First-principles data

At the r2SCAN meta-GGA level, KTmS₂ (space group R3̄m) shows an average volume of potassium atoms by Bader partitioning of 20.8 Å3, an average volume of thulium atoms by Bader partitioning of 14.5 Å3 and an average volume of sulfur atoms by Bader partitioning of 32.4 Å3.

According to r2SCAN meta-GGA, Sc₂HfS₅ (space group Cmcm) has a heat of formation of -1.97 eV per atom.

According to r2SCAN meta-GGA, Li7PuO6 (space group R3) has a μ0M of 0.25 T.

According to r2SCAN meta-GGA, SrMnOS (space group Pnma) has a heat of formation of -2.18 eV per atom.